crystal & case & method & remark & adsorption energy difference from the bare surface (positive if weaker) [eV] \\
\hline
COOH adsorbed on Rh(111) precovered with 1.9 (Cp) per nm² & 1.57 nm² cell & r2SCAN+rVV10//rev-vdW-DF2 & the same calculation in rev-vdW-DF2 missed its lab check on clean surfaces; the slab's lower magnetic state isn't used; the clean surface's cell may differ in width & -0.11 \\
CH$_{3}$CH$_{2}$OH on EtCp-precovered Ir(111) (1.9 EtCp/nm²) & 1.61 nm² cell & rev-vdW-DF2 & this method missed its lab check on clean surfaces; the clean surface's cell may differ in width; it binds differently on the clean surface & 0.11 \\
H$_{2}$ on Me-amd-precovered Ru(0001) (1.9 Me-amd/nm²) & 1.59 nm² cell, Me-amd: N,N'-dimethylacetamidinate & optB88-vdW//rev-vdW-DF2 & the same calculation in rev-vdW-DF2 missed its lab check on clean surfaces; it may split as it lands; the clean surface's cell may differ in width & 0.01 \\
SiHCl$_{3}$ adsorbed on Si-terminated tetragonal MoSi$_{2}$(112) precovered with 1.8 C$_{6}$H$_{6}$ per nm² & 1.65 nm² cell & rev-vdW-DF2 & this method missed its lab check on clean surfaces; the clean surface's cell may differ in width & -0.21 \\
MoO$_{2}$(acac)2 on Mo(110) with 4.6 H/nm² preadsorbed & 1.75 nm² cell, acac: acetylacetonate & RPBE//rev-vdW-DF2 & the same calculation in rev-vdW-DF2 missed its lab check on clean surfaces; an adsorbed state may be short-lived & 0.13 \\